formula	symmetry	case	method	result
SrCl4	P-1	Te substituting for Cl (site 3 of 4), 1 in 24	PBEsol	net spin magnetic moment per cell 1 μ_B; largest local spin magnetic moment μ_spin 0.350 μ_B
triclinic CaGe₂O₅	-	rhenium atom occupying a germanium lattice site (Re_Ge) (site 1 of 3), 1 of 8 replaced	evGW0@r2SCAN	computed largest spacing between adjacent energy levels near the Fermi level 3.087 eV; computed energy gap between occupied and unoccupied states 3.087 eV